Computed values

cubic Kr (krypton) (Fm-3m, cubic), external pressure of 8 GPa / LDA (remark: doubtful) / m_e* 0.31 m_e; vs measured: Kr (solid, Fm-3m) at ambient pressure: electron mass = 0.5 m_e (from Wannier series of methyl iodide impurity, impurity absorption spectra)
monoclinic ZrGeO4 (zirconium germanate) (Cm, monoclinic), at the lattice parameters of TiGeO4 / LAK / m_e* 0.62 m_e
orthorhombic BaPb3O4 (Cmmm, orthorhombic) / PBEsol (remark: doubtful: the gap is so narrow that the bands may be inverted) / m_e* 0.10 m_e
Ca2BiNbO6 (C2/m), -2% uniaxial strain along [010] / GLLB-SC (remark: doubtful) / m_e* 0.63 m_e
tetragonal PbWO4 (lead tungstate) (I4_1/amd, tetragonal) / vdW-DF2 / m_e* 0.95 m_e
tetragonal Na4TeO5 (I4, tetragonal), ε_biax = +1% in the (110) plane, all other strains zero / PBEsol / m_e* 0.46 m_e
rhombohedral InGa3Al2N6 (R3, rhombohedral), -3% (11-20) biaxial strain / r2SCAN / m_e* 0.23 m_e
triclinic C10H8N2O2Se (P-1, triclinic) / PBEsol+D3(BJ) (remark: doubtful) / m_e* 4.36 m_e
HfSn2S6, free-standing 2D crystal, +1.2% in-plane biaxial strain / r2SCAN / m_e* 0.70 m_e
cubic KBaP (F-43m, cubic) / AM05 / m_e* 0.26 m_e
InNbO4 (P2/c), +2% biaxial strain in the (001) plane, other dimensions held / PBEsol / m_e* 1.06 m_e
monoclinic Na2YLaTe4 (P2/m, monoclinic) / PBEsol (remark: doubtful) / m_e* 0.45 m_e
hexagonal SrHOI (P6_3mc, hexagonal) / r2SCAN / m_e* 0.36 m_e
tetragonal scheelite bismuth vanadate, ε_biax = +1.6% in the (001) plane, all other strains zero / WC / m_e* 1.09 m_e
wurtzite-stannite Cu2CdGeS4 (Pmn21) / PBEsol / m_e* 0.10 m_e
monoclinic SbAlCl6 (C2/m, monoclinic) / r2SCAN+D3(BJ) (remark: doubtful) / m_e* 5.33 m_e